Calculated properties

α-cristobalite SiO2(101) with a single-silanol density of 4.9 nm⁻², loss peak (mostly the antisymmetric C-H stretch of CH3 bonded to N) in the infrared difference spectrum (after less before, reacting groups only, field normal to the surface, 20 cm-1 line width) of the step O-Hf(C5H5)(NMe2)2* → O-HfH(C5H5)(NMe2)* + MeN=CH2 (earlier: HfCp(NMe2)3 binds at O-H and loses NMe2 as HNMe2), 1.6 nm² cell / r²SCAN+rVV10 (remark: such values missed their lab check in r2SCAN+rVV10; the product may have lower forms) / harmonic wavenumber 2992 1/cm
clean Si(001)-2×1, band of the bend of SiH bonded to three Si (2 modes per cell) at the reacting site after the step Ge2H6(g) → Ge2H5* + H* (at neighbouring atoms of two dimers in one row (bare Si and bare Si)), 2.4 nm² cell / r²SCAN+rVV10 (remark: the product may have lower forms) / mean harmonic wavenumber weighted by IR intensity 627 1/cm / harmonic frequency with H replaced by D 461 1/cm